First-principles data

At the PBEsol ΔSCF on r2SCAN+rVV10 geometries level, a surface Zr atom (bonded to 6 O, and to F of the adsorbate; 1.1 Å below the adsorbate-free surface's top heavy atom) beside intact adsorbed XeF2 on bare monoclinic ZrO2(-111) (coverage 0.75 per nm²) (remark: its lab check passed, but had no case like this; its calibration, in a metal, may not carry over; at best metastable, as a reacted form is lower; less sure for a transition metal in a compound) shows a Zr 3d5/2 core-level binding energy (CLBE, from the surface's pre-adsorption vacuum level, aligned to one measured peak) of 186.71 eV.
According to HSE06 ΔSCF on r2SCAN+rVV10 geometries, a Zr atom (in C6H18N3Zr; bonded to 3 N, and to 2 O of the surface) of the adsorbed product of the step O-Zr(NEtMe)3* + NH3 → O-Zr(NH2)(NEtMe)2* + HNEtMe (earlier: Zr(NEtMe)4 binds at O-H and loses NEtMe as HNEtMe) on α-cristobalite SiO2(101) with 4.9 single silanols per nm² (coverage 0.61 per nm²) (remark: its lab check passed, but had no case like this; its calibration, in a metal, may not carry over; the product may have lower forms; less sure for a transition metal in a compound) has a Zr 3d5/2 core-level binding energy (CLBE, from the surface's pre-adsorption vacuum level, aligned to one measured peak) of 186.20 eV.
At the r2SCAN ΔSCF on r2SCAN+rVV10 geometries level, a Zr atom (bonded to 4 N, and to F of the surface) of intact adsorbed Zr(NMe2)4 on silicon (100) surface in the 2×1 reconstruction with one fluorine atom bonded to each dimer atom (coverage 0.85 per nm²) (remark: its lab check passed, but had no case like this; its calibration, in a metal, may not carry over; at best metastable, as a reacted form is lower; less sure for a transition metal in a compound) shows a Zr 3d5/2 core-level binding energy (CLBE, from the surface's pre-adsorption vacuum level, aligned to one measured peak) of 186.44 eV.